Calculated properties

When the barium magnesium oxide BaMgO2 (Cmcm, no. 63) is calculated with r2SCAN meta-GGA, the quadrupole coupling size (Mg) is 2.06 MHz and the highest NQR line (Mg) is 0.614 MHz.

We ran r2SCAN meta-GGA on the tantalum manganese aluminum boride Ta2Mn5AlB2 (P4/mbm, no. 127) and found that its quadrupole coupling size (Al) is 0.831 MHz, its highest NQR line (Al) is 0.249 MHz, its field gradient Vzz (B) is -0.53 ×10²¹ V/m², its field gradient's asymmetry (B) is 0.01, its quadrupole coupling size (B) is 0.516 MHz and its highest NQR line (B) is 0.258 MHz.

We ran r2SCAN+rVV10 on C16H14ClNO (P2_1, no. 4) and found that its quadrupole coupling size (N) is 6.76 MHz, its highest NQR line (N) is 6.24 MHz, its field gradient Vzz (Cl) is 34.4 ×10²¹ V/m², its field gradient's asymmetry (Cl) is 0.14, its quadrupole coupling size (Cl) is 67.9 MHz and its highest NQR line (Cl) is 34.1 MHz.

When RbCaHgBr5 (C2/c) is calculated with r2SCAN+rVV10, the quadrupole coupling size (Ca) is 2.20 MHz and the highest NQR line (Ca) is 0.471 MHz.